[r2SCAN on HSE06 geometries] baddeleyite-type hafnium oxide, O-site Se, charge +3, spin 1/2, on the O site with 3 Hf at a mean 2.08 Å, about C1 symmetry, nucleus: O with 1 Se at 1.98 Å and 3 Hf at 2.13 to 2.24 Å, 1.98 Å from the atom with the most spin (remark: this charge is never the stable one; in a test radical the isotropic part was over 25% off the all-electron value): ¹⁷O isotropic hyperfine coupling constant = -28.3 MHz, ¹⁷O dipolar hyperfine coupling T (A∥ = a_iso + 2T) = -15.4 MHz